Simulation summary

LiInPaBr6 (P-31c); r2SCAN+rVV10; nearest neighbours (Li–Br): 2.75 Å; nearest neighbours (Pa–Br): 2.81 Å; nearest neighbours (In–Br): 3.21 Å
tetragonal BaSr₃Mg₄ (P4/mmm, No. 123); DFT (r2SCAN); nearest neighbours (Sr–Mg): 3.62 Å; nearest neighbours (Ba–Mg): 3.79 Å
trigonal CaYPd₂P₂ (P-3m1, No. 164); DFT (r2SCAN); nearest neighbours (Pd–P): 2.37 Å; nearest neighbours (Y–P): 3.03 Å; nearest neighbours (Ca–Pd): 3.11 Å
orthorhombic KNbTeO₆ (Ima2, No. 46); DFT (r2SCAN); nearest neighbours (Nb–O): 1.82 Å; nearest neighbours (Te–O): 1.90 Å; nearest neighbours (K–O): 2.83 Å
monoclinic HfTi₂NiPd₃As₄ (Pm, No. 6); DFT (r2SCAN); nearest neighbours (Ni–As): 2.32 Å; nearest neighbours (Pd–As): 2.42 Å; nearest neighbours (Ti–As): 2.52 Å; nearest neighbours (Hf–As): 2.73 Å
SrCaSi (P-62m); DFT (r2SCAN); nearest neighbours (Ca–Si): 3.05 Å; nearest neighbours (Sr–Si): 3.38 Å
Sn4Bi (R-3m); r2SCAN+rVV10; nearest neighbours (Sn–Sn): 3.28 Å; nearest neighbours (Sn–Bi): 3.43 Å
orthorhombic La₁₃Sc₃ (Amm2, No. 38); DFT (r2SCAN); nearest neighbours (Sc–Sc): 3.47 Å; nearest neighbours (La–Sc): 3.49 Å; nearest neighbours (La–La): 3.52 Å